{"formula": "Ba2AuIn", "sg": "P4/mmm", "xc": "r²SCAN", "plasma frequency ωp [eV]": 3.79, "root-mean-square Fermi velocity [×10⁵ m/s]": 6.03, "ρ0λ product [×10⁻¹⁶ Ω m²]": 22.1, "lowest free-carrier plasma energy [eV]": 3.69, "maximum plasma frequency [eV]": 3.99, "ρ0λ along the best axis [×10⁻¹⁶ Ω m²]": 19.6}